rev-vdW-DF2 gives PtF3 on the (111) surface of platinum (remark: this method missed its lab check on binding energies) a harmonic ΔG_ads at 200 °C, 10 Pa of -2.05 eV, a harmonic ΔG_ads at 300 °C, 10 Pa of -1.76 eV and a harmonic ΔG_ads at 400 °C, 10 Pa of -1.48 eV. r2SCAN predicts that a near-interface O vacancy in HfO2/SiO2/strained Si0.5Ge0.5(001) (in-plane lattice constant of Si) (1.1 Å into the amorphous SiO2 from interface 1, the upper (001) face of Si0.5Ge0.5 against SiO2, total charge 0, reaction: Si-Si + H2O → Si-OH + H-Si) (remark: one path at one site in one model; may include a change elsewhere in the stack; not checked against measurements) has a relative energy of the initial state (zero: separated neutral site and H2O gas molecule) of -0.27 eV, an ETS − E(site⁰) − E(H2O, gas) of 0.23 eV and a final-state energy on the reaction path, measured from the unreacted neutral site and isolated H2O of -2.47 eV. r²SCAN molecular dynamics predicts that one impact of a neutral 25 eV Ar atom on reconstructed variant of F-bearing amorphous Al2O3 (0° incidence, aimed 0.1 Å from the midpoint of the widest opening between the uppermost atoms, line of flight 0.39 Å from an Al atom lying 1.4 Å beneath the top and 1.55 Å from an O atom lying 0.9 Å beneath the top, T_slab = 0 K, depths below the topmost host atom (negative above)) (remark: one trajectory, not a mean; a learned potential made the glass) has a nearest-neighbor distance of the projectile at t = 1.2 fs of 3.70 Å, a nearest-neighbor distance of the projectile at t = 7.1 fs of 3.13 Å, a nearest-neighbor distance of the projectile at t = 13 fs of 2.57 Å, a nearest-neighbor distance of the projectile at t = 19 fs of 1.94 Å, a nearest-neighbor distance of the projectile at t = 25.2 fs of 1.52 Å and a nearest-neighbor distance of the projectile at t = 28.2 fs of 1.57 Å. r²SCAN-D4//ωB97X-D3(BJ) predicts that the gas-phase abstraction Pt(CH3)2(cod) + F → Pt(CH2)(CH3)(cod) + HF (cod: 1,5-cyclooctadiene) (remark: the same calculation in ωB97M-V missed its lab check on transition metals' reaction enthalpies) has a heat of reaction ΔH at 298 K of -171.5 kJ/mol. r2SCAN gives a vacant O site with 2 N occupying 2 adjacent O sites, near the amorphous La2O3/amorphous SiO2 interface (distance from interface 1 into the amorphous La2O3: 1.8 Å) (remark: one site in one model; involves a charge at which two N have bonded as N2 or its anion; the defect moves or rebonds away from this site; includes a wider rearrangement of the stack; an unsure charge correction; the same calculation in HSE06 missed its lab check) a +6/+5 CTL referenced to the VBM of amorphous La2O3 of 1.49 eV, a +5/+4 CTL referenced to the VBM of amorphous La2O3 of 1.82 eV, a +4/+2 CTL referenced to the VBM of amorphous La2O3 of 1.90 eV and a +2/0 CTL referenced to the VBM of amorphous La2O3 of 2.70 eV. B2GP-PLYP-D3(BJ)//ωB97X-D3(BJ) gives the gas-phase ion-pair formation e⁻ + SbMe2(OiPr) → SbMe(OiPr)⁺ + CH3⁻ + e⁻ (remark: not checked against measurements) a thermochemical threshold Eth(0 K) of 9.46 eV. PBEsol predicts that Ti substituting for Ru at the coincidence interface of RuAl(110) with Ta-terminated WC-type TaN(0001) (one solute atom per 1.51 nm², matched at 6:10 surface cells, rotated by 24.7°, TaN strained by 1.6% and -0.5%) (remark: not checked against measurements; an idealized interface, with no sites tried inside the TaN) has an impurity segregation energy at the most favourable site with respect to a substitutional lattice site in bulk RuAl (negative = exothermic) of -0.01 eV. LAK on r²SCAN geometries predicts that F-43m BAs containing 5.7×10²⁰ cm⁻³ of Se_As defects (1.56% of As sites) (periodic charge-neutral doping, pristine r2SCAN lattice constants, SOC not included) (remark: not checked against measurements) has a number of conduction-band electrons per donor of 1.